DFT results

(111)-oriented bixbyite-phase In2O3 with HCl adsorbed on its previously bare surface at an areal density of 10.1 nm⁻², reaction HCl(g) → HCl(surface, split or whole), 1.78 nm² surface cell by RPA@PBEsol//r2SCAN+rVV10 (remark: not checked against measurements; a rebuilt layer, which a real surface needn't reach) → mean ΔE_rxn from zero up to this coverage -1.12 eV